[r²SCAN] Mg-Ir-Ni-Ga compound MgIrNiGa [F-43m]: lattice constant a = 5.988 Å
[SCAN+rVV10] YSc4CuS8 (yttrium scandium copper sulfide) [R3m], neutral Sc vacancy (V_Sc) (6-fold site), 28-atom supercell, referenced to the pure elements (remark: doubtful: it includes the strain energy of another functional's geometry): formation energy = 8.47 eV
[PET-OMat-S (machine-learned potential)] trititanium aluminide (Ti3Al) [P6_3/mmc], substitutional Re on the Al site (Re_Al), 1 out of 6: substitution energy = 1.24 eV
[HSE06] Ti-Rh-Al compound Ti4Rh5Al [P4/mmm], (1 0 1) slab, 8.6 Å thin film: work function = 3.64 eV